When the Sn(GeH3)Cl2 + Cl⁺ + 2e⁻ channel in the electron ionization of gas-phase Sn(GeH3)Cl3 is calculated with r²SCAN-D4//ωB97X-D3(BJ) (remark: not checked against measurements), the thermochemical threshold energy at 0 K is 16.64 eV.
When titanium substituting for tungsten in tungstenite (WS2) (No. 194) is calculated with G0W0 from r²SCAN + r²SCAN+rVV10 relaxation energies (remark: less sure for a partly filled d or f shell; not converged with the cell's size; not checked against measurements), the transition level above valence band (0/-1) is 0.34 eV and the transition level above valence band (-1/-2) is 0.86 eV.
When CF2 on 1 ML OH-capped 4H-SiC(0001) (one OH atop each top Si) (coverage 1.02 × 10¹⁴ cm⁻², molecular state) is calculated with ωB97M-V//r²SCAN+rVV10 (remark: not checked against measurements; an idealized termination; at best metastable, as a reacted form is lower in r2SCAN+rVV10), the adsorption energy (negative if bound) is -0.24 eV.
When the reaction Ga(CH3)2* + F* + CH4(g) → Ga(CH3)3* + HF(g) at a top Ga atom (originally bonded to 3 F and 2 O) on F-terminated β-Ga2O3(010) (11.6 F/nm²) (1.37 nm² slab cell) is calculated with RPBE//r²SCAN+rVV10 (remark: not checked against measurements; a state may be metastable; the surface is metastable, as it has a lower form), the reaction energy of the ligand's uptake is 2.07 eV.
We ran rev-vdW-DF2 on an ordered monolayer of the phosphonic acid C8H19O3P (R-PO(OH)2 → RPO3H* + ½ H2, R = octyl) on unmodified iridium (111) (areal density 5.24 nm⁻², 1-molecule supercell) (remark: this kind of calculation missed its lab check) and found that its monolayer thickness (from the uncoated surface's top atom to the molecules', not counting H) is 12.8 Å.
When the gas-phase dissociative electron attachment e⁻ + Et2S2 → CH3CH2SS⁻ + C2H5 (parent molecule: diethyl disulfide) is calculated with PBE0-D3(BJ)//ωB97X-D3(BJ) (remark: not checked against measurements), the thermochemical threshold energy at 0 K is 0.77 eV.
When the reaction PH3(g) → PH2* + H* (dissociative adsorption) at the two atoms of one dimer (bare Ge and bare Ge) on clean Ge(001)-2×1 (2.56 nm² cell) is calculated with r²SCAN+rVV10 (remark: this method missed its lab check on barriers), the activation barrier (from the adsorbed state) is 0.85 eV, the transition-state energy (relative to the separated reactants) is -0.19 eV and the reverse barrier is 1.38 eV.
When yttrium substituting for gallium in indium gallium zinc oxide (InGaZnO4) (No. 10) (cation-ordered phase, lowest-total-energy configuration at each defect charge) is calculated with HSE06 hybrid DFT (remark: not checked against measurements), the relaxation volume (charge 0) is 13.7 Å³, the slope of the formation energy with tensile biaxial strain in the (001) plane (charge 0) is -62 meV/% and the slope of the formation energy with tensile strain under uniaxial stress along [100] (charge 0) is -3 meV/%.
We ran DD-r²SCAN on mercury substituting for magnesium in magnesium oxide (MgO) (No. 225) (lowest-energy configuration for each charge state) (remark: not checked against measurements) and found that its relaxation volume (charge +2, Fermi level at the valence band top) is 10.7 Å³ and its relaxation volume (charge +2, Fermi level at the conduction band bottom) is 31.4 Å³.
When H on O's site in ZrSiO4 (I41/amd) (with the pure elements as reservoirs) is calculated with rev-vdW-DF2 with HSE06 band edges (remark: not checked against measurements), the formation energy with Fermi level in mid gap is 4.54 eV and the most stable charge with Fermi level in mid gap is 1 e.
When the reaction HfCp2Me2 → HfC11H13* + CH3* (HfCp2Me2 = bis(cyclopentadienyl)dimethylhafnium) on bare Cu(111) slab (in-plane cell area 0.88 nm²) is calculated with rev-vdW-DF2//r²SCAN+rVV10 (remark: not checked against measurements), the reaction energy (from the separated reactants to the adsorbed products) is -0.47 eV.
When the reaction O-[C4H12NSi]* + Mo(NtBu)2(NMe2)2 → O-Mo(NtBu)2(NMe2)* + [C4H12NSi]NMe2 (Mo(NtBu)2(NMe2)2 = bis(tert-butylimido)bis(dimethylamido)molybdenum) at a full inhibitor layer of bis(dimethylamino)dimethylsilane (bound by SiMe2(NMe2)2 + H* → SiC4H12N* + C2H7N; 1.8 per nm²) on a-Al2O3 slab with 7.2 surface OH per nm² (in-plane cell area 1.11 nm²) is calculated with HSE06-D3(BJ)//r²SCAN+rVV10 (remark: not checked against measurements; one patch of a glass that a learned potential made; the separated products may be too high; the slab has a lower form), the reaction energy (from the separated reactants to the separated products) is 0.21 eV.
When a C atom (in C9H21O3Ti; bonded to 3 H and C; one of 6 alike) of the adsorbed product of the step O-H* + Ti(OiPr)4 → O-Ti(OiPr)3* + iPrOH on hydroxylated (001) face of anatase-phase TiO2 bearing 4.7 terminal OH groups per square nanometer (θ = 0.78 nm⁻²) is calculated with PBEsol ΔSCF on r²SCAN+rVV10 geometries (remark: not checked against measurements; the real surface's full reconstruction is left out; the product may have lower forms), the core-level C 1s binding-energy shift (relative to C bonded to 3 H and C in gaseous Ti(OiPr)4) is -0.50 eV.
We ran transition-state theory on CCSD(T)//PBE0-D3(BJ) on the gas-phase reaction MoCl5 + SiH4 → MoHCl4 + SiH3Cl (remark: not checked against measurements) and found that its log10 of the rate per molecule in s⁻¹ under 100 Pa of the co-reactant (200 °C) is -3.2, its log10 of the rate per molecule in s⁻¹ under 100 Pa of the co-reactant (300 °C) is -2.2 and its log10 of the rate per molecule in s⁻¹ under 100 Pa of the co-reactant (400 °C) is -1.4.
We ran r²SCAN on r²SCAN+rVV10 geometries on a C atom (bonded to 3 H and C; one of 3 alike) of intact adsorbed tBuNH2 on clean (100) surface of silicon with p(2×2) ordering of buckled dimers (θ = 0.85 nm⁻²) and found that its Bader charge of C (ground state) is 0.03 e, its Bader charge of C (with the core hole, counting its charge) is -1.15 e, its adsorbate's gain of Bader electrons with the core hole (which overstates the charge transfer) is 0.16 and its range of the initial-state C 1s shifts over the like atoms (highest less lowest) is 0.35 eV.
When an In atom (bonded to 6 O at 2.14 to 2.32 Å) in amorphous In-Zn oxide (In:Zn = 5:1) (defect-free, quenched sample 2) is calculated with LAK on r²SCAN geometries (remark: such values missed their lab check, which had only other elements; a learned potential made the glass), the quadrupole coupling C_Q of ¹¹⁵In is -121 MHz.
When an O vacancy with one H inside, in amorphous InGaO (cation ratio In:Ga = 2:1) (charge: +1, H–Ga bond: 1.55 Å, nearest O to H: 2.70 Å) is calculated with r2SCAN meta-GGA (remark: a learned potential made the glass; this method's wavenumbers just missed their lab check), the highest harmonic wavenumber of H is 1916 cm-1 and the Bader charge of H is -0.40 e.
We ran r²SCAN+rVV10 with HSE06 band edges on La on Mo's site in 2H-MoSe2 (P63/mmc) (remark: this method missed its lab check) and found that its highest stable charge is 0.00 e.
We ran HSE06 on r²SCAN geometries on an O atom (bonded to 1 In and 4 Zn at 2.00 to 2.22 Å) in amorphous In-Zn-O with In:Zn = 1:3 (no defects, quench #2) (remark: such values missed their lab check; a learned potential made the glass) and found that its quadrupole coupling C_Q of ¹⁷O is 0.67 MHz.
We ran DD-PBE0 on HSE06 geometries on an interstitial iron atom in monoclinic HfO2 (No. 14) (charge -1, spin 1/2, about C1 symmetry, nucleus: O with 4 Hf at 2.18 to 2.26 Å and 1 Fe at 2.20 Å, 2.2 Å from the atom with the most spin) and found that its isotropic ¹⁷O hyperfine coupling a is -40.0 MHz, its axial ¹⁷O hyperfine coupling b (A∥ = a + 2b) is -5.79 MHz, its quadrupole coupling eQVzz/h of ¹⁷O is -1.14 MHz and its net spin on the atom (in its Voronoi cell) is 0.025 electrons.
When interstitially incorporated In in H-containing amorphous SiOCN (11% H) (charge state +3, E_F at midgap, averaged over the lowest-energy site of each cell) is calculated with r²SCAN+rVV10 on r²SCAN geometries (remark: not checked against measurements; the glass is a bond-switching model; the glass settled further in some cells), the solution energy (against bulk In) is 6.77 eV and the solution energy (against a free In atom) is 4.12 eV.
We ran optB88-vdW//rev-vdW-DF2 on the reaction Ti(CH3)(Cp)* → Ti(Cp)* + CH3* on N/Ti-terminated TiN(100) (remark: the same calculation in rev-vdW-DF2 missed its lab check; the saddle has no imaginary mode on a rigid slab) and found that its activation barrier from the adsorbed reactant is 1.19 eV.
When the reaction HfCpCl3 → Hf(C5H5)Cl2* + Cl* (HfCpCl3 = trichloro(cyclopentadienyl)hafnium) on hydroxylated monoclinic ZrO2(-111) with 4.5 bridging OH nm⁻² (in-plane cell area 1.33 nm²) is calculated with optB88-vdW//r²SCAN+rVV10 (remark: r2SCAN+rVV10 missed its lab check on barriers; includes a rearrangement of the surface), the activation barrier (from the adsorbed state) is 0.74 eV.
When dissociative electron attachment to gas-phase AsCl2Br yielding AsCl2⁻ + Br is calculated with B2GP-PLYP-D3(BJ)//ωB97X-D3(BJ) (remark: not checked against measurements; a ground state's spin is unsure), the thermochemical threshold energy at 0 K is 0.86 eV.
When a vacancy of In in bixbyite In2O3 (Ia-3) (charge 0, spin 1/2, on the In site with 6 O at a mean 2.19 Å, about C2 symmetry, nucleus: O with 4 In at 2.16 to 2.23 Å, 2.78 Å from the atom with the most spin, mean of 2 alike) is calculated with PBEsol on HSE06 geometries, the isotropic ¹⁷O hyperfine coupling a is -4.54 MHz, the axial ¹⁷O hyperfine coupling b (A∥ = a + 2b) is -4.23 MHz, the quadrupole coupling eQVzz/h of ¹⁷O is -1.16 MHz and the net spin on the atom (in its Voronoi cell) is 0.025 electrons.
When an O vacancy near the interface of nitrided SiO2 on the polar faces of 4H-SiC (4.6 Å into the amorphous SiO2 from interface 1, the Si face, (0001), of 4H-SiC against nitrided SiO2, at a site bonded to 2 Si, Fermi level at the VBM of 4H-SiC, against O2 molecules) is calculated with HISS (remark: one site in one model; not checked against measurements), the formation energy (charge +2) is 5.93 eV, the formation energy (charge +1) is 6.68 eV, the formation energy (charge 0) is 6.56 eV and the formation energy (charge -1) is 11.17 eV.
We ran PBE0-D3(BJ)//ωB97X-D3(BJ) on the gas-phase abstraction Ni(acac)2 + Cl → Ni(CH3C(O)CHC(CH2)O)(acac) + HCl (acac: acetylacetonate) (remark: the same calculation in ωB97M-V missed its lab check on transition metals' reaction enthalpies; a ground state's spin is unsure) and found that its reaction enthalpy at 298 K is -44.8 kJ/mol.
When a parallel-oriented BN bilayer during a lateral shift of its top layer from Ab Bc to Ab Ca stacking (site letters run upward through the stack, cations lowercase and anions uppercase) is calculated with DFT-LDA (remark: not checked against measurements), the 2D elastic constant C11 of one layer is 299.1 N/m and the 2D elastic constant C12 of one layer is 70.7 N/m.
When a shorted capacitor of wurtzite Al0.67Sc0.33N (0001) between Pt(111) electrodes (8 cation planes thick, ordered alloy with zigzag chains of the rarer cation, fcc Pt strained to fit the film, abrupt single-domain model, with Mg in place of all the outermost cations at its top interface, polarized away from the top interface) is calculated with TASK on r²SCAN+rVV10 geometries (remark: not checked against measurements), the shift of the top interface's electron barrier from the stoichiometric interface's is 0.36 eV.
When the [AuBr(H2O)3]²⁺ complex in water (singlet with a square-planar ligand arrangement) is calculated with B3LYP-D4/C-PCM with no outer waters, the highest harmonic wavenumber is 3721 cm-1.
We ran a collision-limit estimate on CCSD(T)//PBE0-D3(BJ) on the gas-phase reaction BBr3(NMe3) → BBr3 + NMe3 (remark: not checked against measurements) and found that its log10 of an upper bound on the high-pressure rate constant in s⁻¹ (200 °C) is 3.1, its log10 of an upper bound on the high-pressure rate constant in s⁻¹ (300 °C) is 5.9 and its log10 of an upper bound on the high-pressure rate constant in s⁻¹ (400 °C) is 7.9.
When nitrogen substituting for selenium complexed with an interstitial hydrogen atom in 2H-WSe2 (2H polytype, at the measured lattice, charge 0, C3v symmetry, local vibrational mode: the 2nd highest of 5, a bend or wag of H across its bond to N, 2-fold degenerate) is calculated with r2SCAN meta-GGA, the share of the mode's kinetic energy (on the defect's H) is 0.91 and the share of the mode's kinetic energy (on the defect's N) is 0.09.